Calculated properties

Co2PdGe (Fm-3m) was studied in DFT (PBE), where its lowest zone-centre optic mode frequency (negative when imaginary) equals 161.6 cm^-1.
tetragonal AsSiW (P4/nmm) (at the lattice parameters of NbSiAs) was studied in DFT (PBEsol), where its lowest zone-centre optic mode frequency (negative when imaginary) equals 104.7 cm^-1.
tetragonal Al2Ir (P4/mmm) was studied in DFT (PBEsol), where its lowest zone-centre optic mode frequency (negative when imaginary) equals 189.9 cm^-1.
Within DFT (PBEsol), tetragonal HfO2 (+1.5% [001] uniaxial strain) is found to have a lowest zone-centre optic mode frequency (negative when imaginary) of 78.32 cm^-1 and an orientationally averaged electronic relative permittivity εr,∞ of 5.104. When unstrained HfO2 (phase not stated) is measured, the electronic permittivity is 4 (from refractive index squared).
Within SevenNet-0 (machine-learned potential), monoclinic BiInO6Sc2 (Cm) is found to have a lowest zone-centre optic mode frequency (negative when imaginary) of 51.73 cm^-1.
Within DFT (PBE), HfTiO4 (Cmmm) (on the lattice of GeTiO4) is found to have a lowest zone-centre optic mode frequency (negative when imaginary) of -120.4 cm^-1.
cubic HfO3Pb (Pm-3m) was studied in MACE-MPA-0 (machine-learned potential), where its lowest zone-centre optic mode frequency (negative when imaginary) equals -105.4 cm^-1.
Within PET-OMat-S (machine-learned potential), W5Ta (Cmmm) is found to have a lowest zone-centre optic mode frequency (negative when imaginary) of 64.24 cm^-1.
Within DFT (PBEsol), B2PN (P-4m2) (-1.6% biaxial strain in the (001) plane) is found to have a lowest zone-centre optic mode frequency (negative when imaginary) of 402.4 cm^-1.
Within MACE-MPA-0 (machine-learned potential), rhombohedral Al2GaO6Sc (R3) is found to have a lowest zone-centre optic mode frequency (negative when imaginary) of 183.8 cm^-1.
C15 HfV2 (Fd-3m) was studied in DFT (PBE), where its lowest zone-centre optic mode frequency (negative when imaginary) equals -85.33 cm^-1.
Within PET-OMat-S (machine-learned potential), monoclinic MoNbO6V (Cm) is found to have a lowest zone-centre optic mode frequency (negative when imaginary) of -228.4 cm^-1.
rhombohedral Li2NbS6Ta (R3) was studied in PET-OMat-S (machine-learned potential), where its lowest zone-centre optic mode frequency (negative when imaginary) equals 73.25 cm^-1.
tetragonal AgAlHf2O6 (P4/mmm) was studied in MACE-MPA-0 (machine-learned potential), where its lowest zone-centre optic mode frequency (negative when imaginary) equals -334.7 cm^-1.
In4SbAs2P (P-42m) was studied in PET-OMAD-S+D3(BJ) (machine-learned potential), where its lowest zone-centre optic mode frequency (negative when imaginary) equals 42.91 cm^-1.
Within MACE-MPA-0 (machine-learned potential), monoclinic O7Si2SnZn (C2) is found to have a lowest zone-centre optic mode frequency (negative when imaginary) of 20.82 cm^-1.